Calculations on orthorhombic Nb6WMo5 in Immm with r2SCAN yield a minimum Nb–Mo interatomic distance of 2.78 Å and a minimum Nb–W interatomic distance of 2.79 Å.
With r²SCAN+rVV10, we obtain for Tl3PaU2Se6 in C2/m a minimum Pa–Se interatomic distance of 2.89 Å, a minimum U–Se interatomic distance of 2.93 Å and a minimum Tl–Se interatomic distance of 3.27 Å.
With r2SCAN, we obtain for monoclinic Pd4Pt3Au in C2/m a d_NN(Pt–Pt) of 2.74 Å, a minimum Pd–Pt interatomic distance of 2.76 Å and a minimum Pd–Au interatomic distance of 2.79 Å.
With r2SCAN, we obtain for orthorhombic CsUNpO6 in Imma a minimum U–O interatomic distance of 2.06 Å, a minimum Np–O interatomic distance of 2.09 Å and a minimum Cs–O interatomic distance of 3.40 Å.
With r2SCAN, we obtain for orthorhombic YMnS3 in Pnma a minimum Mn–S interatomic distance of 2.32 Å and a minimum Y–S interatomic distance of 2.80 Å.
With r²SCAN+U, we obtain for monoclinic AcWO4 in C2/c a minimum W–O interatomic distance of 1.87 Å and a minimum Ac–O interatomic distance of 2.52 Å.
With r2SCAN, we obtain for ScPd6Sb2 in C2/m a minimum Sc–Pd interatomic distance of 2.65 Å and a minimum Pd–Sb interatomic distance of 2.69 Å.
With r2SCAN, we obtain for cubic Ta2NbIr in Fm-3m a minimum Ta–Ir interatomic distance of 2.79 Å and a minimum Ta–Nb interatomic distance of 2.79 Å.